First-principles data

Q: What does GGA-PBEsol give for a TiVMoN3(3-1-21) slab [R3]?
A: The surface energy is 3.26 J/m2.